DFT results

compound, space group, case, method, remark, result
In4Ga2P3As3, P3m1, at a pressure of 3 GPa, r2SCAN50, -, calculated min. direct gap 3.260 eV
LaInSiGe, P3m1, -, DFT (PBEsol), -, isotropic aggregate VP 4.176 km/s; vt (polycrystal) 2.200 km/s; elastic Debye temperature θD 255.3 K
TiPdGe, P-62m, -, DFT (r2SCAN), -, calculated electronic band gap 0.00 eV
ErGeS, P4/nmm, -, MACE-MPA-0 (machine-learned potential), -, lowest q = 0 optical phonon frequency ν_opt (minus sign if imaginary) 48.18 cm^-1
K4GaBr5, I4, (001) plane strained biaxially by +1%, DFT (PBEsol), -, lowest q = 0 optical phonon frequency ν_opt (minus sign if imaginary) 38.11 cm^-1; average electronic part of the relative permittivity 3.098; static refractive index n(0) averaged over directions 1.760; birefringence (ne − no) 0.031
GaAl2P2As, P3m1, +1.5% biaxial strain in the (0001) plane, CHGNet 0.3.0 (machine-learned potential), -, volume per atom 21.9 Å³ per atom
GaAl3N4, P-4m2, -, DFT (PBEsol), without LO-TO splitting, highest optical phonon frequency at Γ 811 cm^-1
nickel monoboride, P6_3/mmc, -, DFT (PBEsol), -, basal-plane ρλ 7.029 10⁻¹⁶ Ω m²; ρ0λ along c 7.299 10⁻¹⁶ Ω m²